antipolar orthorhombic (Pbca) Hf0.75Zr0.25O2 with Ca on 6.25% of the cation sites and compensating vacancies on 3.12% of the O sites (stress-free, one quasi-random Hf23Zr7Ca2O62 cell) was studied in r2SCAN+rVV10, where its effective coordination number of Ca equals 5.8, its mean bond length of Ca equals 2.309 Å, its effective coordination number of Hf equals 6.6, its mean bond length of Hf equals 2.124 Å, its effective coordination number of Zr equals 6.6 and its mean bond length of Zr equals 2.150 Å.